{"compound": "H3BO3 (orthoboric acid)", "space_group": "P3_2, trigonal", "method": "r2SCAN+rVV10", "electron eff. mass (ab plane) [m_0]": 0.60, "electron effective mass along c [m_0]": 0.54}
{"compound": "Li2WBr6", "space_group": "R-3, rhombohedral", "method": "r2SCAN+U+rVV10", "electron eff. mass (ab plane) [m_0]": 1.9, "electron effective mass along c [m_0]": 1.6}
{"compound": "C16H12CdN2O8", "space_group": "P2/c, monoclinic", "method": "r2SCAN+rVV10", "electron effective mass along c [m_0]": 3.0, "m_e* along b [m_0]": 12, "electron effective mass m* parallel to the reciprocal axis a* [m_0]": 46}
{"compound": "Cu3CoF8", "space_group": "P1, triclinic", "method": "r2SCAN+U", "electron m* at 3° relative to [1−10] [m_0]": 3.0, "m_e* at 22° from a [m_0]": 23}
{"compound": "Na2In2SnSe6", "space_group": "C2/m, monoclinic", "method": "r2SCAN+rVV10", "m_e* at 5° from a [m_0]": 0.33, "m_e* along b [m_0]": 0.48, "m_e* (5° from c*) [m_0]": 0.66}
{"compound": "Sr2SnSe4", "space_group": "Ama2, orthorhombic", "method": "r2SCAN+rVV10", "electron effective mass along c [m_0]": 0.46, "electron effective mass along a [m_0]": 0.62, "m_e* along b [m_0]": 0.78}
{"compound": "Bi2Cu2O2TeSe", "space_group": "P4mm, tetragonal", "method": "DFT-r2SCAN", "electron eff. mass (ab plane) [m_0]": 0.19, "electron effective mass along c [m_0]": 3.2}
{"compound": "BaHfN2", "space_group": "I-42d, tetragonal", "method": "DFT-r2SCAN", "electron eff. mass (ab plane) [m_0]": 0.96, "electron effective mass along c [m_0]": 5.9}